DFT results

| crystal | symmetry | measured | functional | result |
|---|---|---|---|---|
| tetragonal GdCr₂GeAs | I4mm | - | DFT (r2SCAN) | average volume per atom 18.1 Å³ per atom |
| Ba2Mn4AsP3 | P4mm | - | DFT (r2SCAN) | max. atomic moment 3.77 Bohr magnetons; volume magnetization μ_0M 0.00 T; energy of the lowest non-ferromagnetic order relative to the ferromagnetic state -492 meV per magnetic atom |
| RbBiSe2 | R-3m | - | DFT (r2SCAN) | volumetric mass density 5.82 g/cm³; ΔE vs. competing phases -34 meV/atom; cohesive energy 2.93 eV atom⁻¹ |
| HfOS | P213 | - | DFT-PBE | volumetric mass density 8.07 g/cm³; ΔE vs. competing phases 6 meV/atom; cohesive energy 6.71 eV atom⁻¹ |
| trigonal K₂Ge₄O₇ | P3̄ | - | DFT (r2SCAN) | average volume per atom 17.0 Å³ per atom |
| cubic tungsten carbide | - | band gap = 0 eV (cubic, a metal, no gap) | DFT (r2SCAN) | computed E_gap 0.00 eV |
| Na2ThF6 | P321 | - | DFT (r2SCAN) | average volume per atom 13.1 Å³ per atom |
| monoclinic LiTa₂MoH₆ | C2/m | - | DFT (r2SCAN) | computed E_gap 0.00 eV |